Compound & Case & Method & Sb charge in Knizia's intrinsic atomic orbital scheme [e] & Intrinsic atomic orbital (IAO) charge of the L-tartrate ligand [e] & Mean IAO charge of the hydroxo ligands [e] & Intrinsic atomic orbital (IAO) charge of the most positive hydrogen [e] \\
\hline
[Sb(C$_{4}$H$_{4}$O$_{6}$)(OH)$_{4}$]⁻ dissolved in water & octahedral, singlet, ligand bound by 1 alcohol O and 1 carboxyl O, protonated at alcohol O and carboxyl O; ligand, in any protonation state: L-tartrate & ωB97M-V/SMD//B3LYP-D4 with no outer waters & 2.39 & -1.33 & -0.52 & 0.423 \\